CoHoC (P4₂/mmc), 2.5 GPa | r2SCAN | density of electronic states g(E) within roughly 0.2 eV on either side of the Fermi level: 1.773 states/eV per atom | spin polarisation near the Fermi level: -81.62 % | maximum site-projected spin moment: 3.672 μB
MoTa (Fd3̄m) | OFR2 | density of electronic states g(E) within roughly 0.2 eV on either side of the Fermi level: 0.713 states/eV per atom
PbInTi₄N₂ (P6̄m2), biaxially strained by -1.2% in the (0001) plane | r²SCAN-L | density of electronic states g(E) within roughly 0.2 eV on either side of the Fermi level: 0.729 states/eV per atom | elastic strain energy: 4.063 meV atom⁻¹ | average in-plane stress (σxx + σyy)/2 (tensile > 0): -2.894 GPa
SbTeO (I4/mmm) | PBEsol | density of electronic states g(E) within roughly 0.2 eV on either side of the Fermi level: 0.201 states/eV per atom